{"compound": "Tl2CrCl4", "space_group": "No. 64", "method": "r²SCAN+U", "volume [Å3/atom]": 28}
{"compound": "FeCrTeO6", "space_group": "No. 102", "method": "r²SCAN+U", "maximum local moment m_max [μ_B]": 4.01, "volume magnetization μ0M [T]": 0.24, "energetic preference for ferromagnetism over the lowest-lying alternative ordering [meV per magnetic atom]": -44}
{"compound": "Rb2MnPdCl6", "space_group": "No. 123", "method": "r²SCAN+U+rVV10", "magnetization M [μB per atom]": 0.0}
{"compound": "Co3F4", "space_group": "No. 227", "method": "r²SCAN+U", "ΔEf [eV/atom]": -1.5}
{"compound": "POBrCl4", "space_group": "No. 8", "method": "optB86b-vdW", "ΔEf [eV/atom]": -0.9}
{"compound": "ZrTi2Ga4", "space_group": "No. 139", "method": "r2SCAN meta-GGA", "D_calc [g/cm3]": 6.68, "energy above the lowest-energy combination of other phases [meV per atom]": -6, "atomisation energy per atom [eV/atom]": 4.36, "total DOS at the Fermi energy [per eV per atom]": 0.62}
{"compound": "UZrPN2", "space_group": "No. 156", "method": "r2SCAN meta-GGA", "computed bandgap energy [eV]": 0.0}
{"compound": "high cristobalite (SiO2)", "method": "r²SCAN0", "ΔEf [eV/atom]": -3.1, "measured": "formation enthalpy -905.5 kJ/mol (high cristobalite, 298 K)"}
{"compound": "FeSbO3", "space_group": "No. 46", "method": "r2SCAN meta-GGA", "D_calc [g/cm3]": 5.73, "energy above the lowest-energy combination of other phases [meV per atom]": 79, "atomisation energy per atom [eV/atom]": 4.61}
{"compound": "Cs6KO2I", "space_group": "Fm-3m", "method": "r2SCAN meta-GGA", "D_calc [g/cm3]": 3.72, "energy above the lowest-energy combination of other phases [meV per atom]": 183, "atomisation energy per atom [eV/atom]": 2.08}
{"compound": "CsNbF6", "space_group": "P3m1", "method": "PBE0", "computed bandgap energy [eV]": 8.6}
{"compound": "CsCoFeF7", "space_group": "No. 85", "method": "r²SCAN+rVV10", "magnetization M [μB per atom]": 0.0}
{"compound": "Cd(OH)2", "space_group": "No. 36", "method": "r²SCAN+rVV10", "magnetization M [μB per atom]": 0.0}
{"compound": "Li2Cd2Se3", "space_group": "No. 137", "method": "r2SCAN meta-GGA", "D_calc [g/cm3]": 4.65, "energy above the lowest-energy combination of other phases [meV per atom]": 38, "atomisation energy per atom [eV/atom]": 2.85}
{"compound": "NiSO3·5H2O", "space_group": "No. 1", "method": "r²SCAN+rVV10", "D_calc [g/cm3]": 2.35, "energy above the lowest-energy combination of other phases [meV per atom]": 53, "atomisation energy per atom [eV/atom]": 3.81}
{"compound": "LaFe2AsN", "space_group": "No. 63", "method": "r2SCAN meta-GGA", "ΔEf [eV/atom]": -0.8}